Simulation summary

B3Al4As6Sb (No. 44) by r2SCAN meta-GGA -> enthalpy of formation -0.14 eV/atom
CdSiAsN (No. 24) by HSE06 hybrid DFT (remark: doubtful: it includes the strain energy of another functional's geometry) -> enthalpy of formation -0.23 eV/atom
AlAuS2 (No. 160) by r2SCAN meta-GGA -> enthalpy of formation -0.67 eV/atom
GeSc2S2Te2 (Imm2) by r2SCAN meta-GGA -> enthalpy of formation -1.17 eV/atom
MoTiSi2C4 (No. 156) by r2SCAN meta-GGA -> enthalpy of formation 0.01 eV/atom
PdPt2RhSc4 (No. 166) by MACE-MPA-0 (machine-learned potential) -> enthalpy of formation -1.11 eV/atom
ReMoTaSe6 (No. 8) by vdW-DF-C09 (remark: doubtful: it includes the strain energy of another functional's geometry) -> enthalpy of formation -0.63 eV/atom
Pt7Zr (No. 225) by r2SCAN+rVV10 (remark: doubtful: it includes the strain energy of another functional's geometry) -> enthalpy of formation -0.52 eV/atom